## Bi2SrO6 in #162
MS1 results
lowest photon energy hν with α ≥ 10 μm⁻¹: 2.602 eV
reflectance at 589 nm: 17.69 %
refractive index at 589 nm: 2.444
imaginary part of the refractive index at 589 nm: 0.126
refractive index at 193 nm: 2.067
imaginary part of the refractive index at 193 nm: 0.720

## YWAs3 in P21/m, -1.5% biaxial strain in the (001) plane, other dimensions held
MVS results
lowest photon energy hν with α ≥ 10 μm⁻¹: 0.663 eV
reflectance at 589 nm: 38.31 %
refractive index at 589 nm: 2.701
imaginary part of the refractive index at 589 nm: 1.954
refractive index at 193 nm: 1.649
imaginary part of the refractive index at 193 nm: 1.607

## CSe2 in Cmce
DFT (LDA) results
lowest photon energy hν with α ≥ 10 μm⁻¹: 2.225 eV
reflectance at 589 nm: 32.97 %
refractive index at 589 nm: 3.692
imaginary part of the refractive index at 589 nm: 0.135
refractive index at 193 nm: 1.524
imaginary part of the refractive index at 193 nm: 0.353

## AlInZn3Se6 in #146, +3% biaxial strain in the (0001) plane
hybrid DFT (HSE06) results
lowest photon energy hν with α ≥ 10 μm⁻¹: 3.586 eV
reflectance at 589 nm: 19.18 %
refractive index at 589 nm: 2.558
imaginary part of the refractive index at 589 nm: 0.003
refractive index at 193 nm: 2.296
imaginary part of the refractive index at 193 nm: 1.527

## Hg2MgS3 in #8, Imm2 order
DFT (r2SCAN) results
lowest photon energy hν with α ≥ 10 μm⁻¹: 2.421 eV
reflectance at 589 nm: 22.52 %
refractive index at 589 nm: 2.766
imaginary part of the refractive index at 589 nm: 0.312
refractive index at 193 nm: 2.488
imaginary part of the refractive index at 193 nm: 1.183

## tetragonal SrSnO3 in I4/mcm, at 1.5 GPa
r²SCAN0 results
lowest photon energy hν with α ≥ 10 μm⁻¹: 5.789 eV
reflectance at 589 nm: 8.581 %
refractive index at 589 nm: 1.829
imaginary part of the refractive index at 589 nm: 0.000
refractive index at 193 nm: 2.066
imaginary part of the refractive index at 193 nm: 0.235

## TlLi2AsS4 in #121, +1.5% biaxial strain in the (100) plane
DFT (PBEsol) results
lowest photon energy hν with α ≥ 10 μm⁻¹: 2.624 eV
reflectance at 589 nm: 25.39 %
refractive index at 589 nm: 3.009
imaginary part of the refractive index at 589 nm: 0.241
refractive index at 193 nm: 1.683
imaginary part of the refractive index at 193 nm: 2.030

## gold(III) chloride (AuCl3) in #14, +0.75% biaxial strain in the (001) plane
rev-vdW-DF2 results
lowest photon energy hν with α ≥ 10 μm⁻¹: 1.542 eV
reflectance at 589 nm: 27.60 %
refractive index at 589 nm: 2.213
imaginary part of the refractive index at 589 nm: 1.379
refractive index at 193 nm: 2.008
imaginary part of the refractive index at 193 nm: 0.259

## SbGaO3 in #8
DFT (r2SCAN) results
lowest photon energy hν with α ≥ 10 μm⁻¹: 4.086 eV
reflectance at 589 nm: 14.60 %
refractive index at 589 nm: 2.236
imaginary part of the refractive index at 589 nm: 0.000
refractive index at 193 nm: 2.276
imaginary part of the refractive index at 193 nm: 1.399

## ZnHgMg2S4 in #8, +3% biaxial strain in the (010) plane, other dimensions held
hybrid DFT (HSE06) results
lowest photon energy hν with α ≥ 10 μm⁻¹: 3.371 eV
reflectance at 589 nm: 16.63 %
refractive index at 589 nm: 2.377
imaginary part of the refractive index at 589 nm: 0.010
refractive index at 193 nm: 2.717
imaginary part of the refractive index at 193 nm: 1.025

## AlLuB2O6 in #148
hybrid DFT (HSE06) results
lowest photon energy hν with α ≥ 10 μm⁻¹: 8.188 eV
reflectance at 589 nm: 6.998 %
refractive index at 589 nm: 1.719
imaginary part of the refractive index at 589 nm: 0.000
refractive index at 193 nm: 1.893
imaginary part of the refractive index at 193 nm: 0.000

## MgGeS3 in Pnma
DFT (PBEsol) results
lowest photon energy hν with α ≥ 10 μm⁻¹: 1.201 eV
reflectance at 589 nm: 39.62 %
refractive index at 589 nm: 3.308
imaginary part of the refractive index at 589 nm: 1.831
refractive index at 193 nm: 2.080
imaginary part of the refractive index at 193 nm: 2.284

## orthorhombic CaZrO3 in Pnma, +1.6% uniaxial strain along [010]
DFT (PBEsol) results
lowest photon energy hν with α ≥ 10 μm⁻¹: 4.377 eV
reflectance at 589 nm: 15.05 %
refractive index at 589 nm: 2.268
imaginary part of the refractive index at 589 nm: 0.000
refractive index at 193 nm: 2.033
imaginary part of the refractive index at 193 nm: 1.503
measured: unstrained CaZrO3 (orthorhombic perovskite, Pnma): refractive index = 2.06 (at 589 nm, greatest principal value)

## PtC2O4 in #14
GW (G0W0@HSE06) results
lowest photon energy hν with α ≥ 10 μm⁻¹: 4.508 eV
reflectance at 589 nm: 9.801 %
refractive index at 589 nm: 1.911
imaginary part of the refractive index at 589 nm: 0.000
refractive index at 193 nm: 1.639
imaginary part of the refractive index at 193 nm: 0.087

## ZrTeF2 in #59
hybrid DFT (HSE06) results
lowest photon energy hν with α ≥ 10 μm⁻¹: 2.305 eV
reflectance at 589 nm: 34.17 %
refractive index at 589 nm: 3.803
imaginary part of the refractive index at 589 nm: 0.202
refractive index at 193 nm: 1.385
imaginary part of the refractive index at 193 nm: 1.565

## chalcopyrite magnesium silicon arsenide, -3% biaxial strain in the (100) plane
DFT (PBEsol) results
lowest photon energy hν with α ≥ 10 μm⁻¹: 2.145 eV
reflectance at 589 nm: 39.65 %
refractive index at 589 nm: 4.367
imaginary part of the refractive index at 589 nm: 0.373
refractive index at 193 nm: 1.330
imaginary part of the refractive index at 193 nm: 2.519